First-principles data

1. low-density amorphous structure of InGaZnO$_{4}$ at 5.53 grams per cubic centimetre, O atom (bonded to 1 In, 1 Ga and 2 Zn; 3.66 Å from the defect) at interstitial H (charge -1; as H on metal; nearest metals Zn at 1.8 Å, In at 1.9 Å, Zn at 2.5 Å, Ga at 2.8 Å and In at 3.1 Å): LAK on r²SCAN geometries (remark: such values missed their lab check; a learned potential made the glass; usually not the lowest form at this charge) ¹⁷O NMR quadrupolar coupling parameter C_Q 3.39 MHz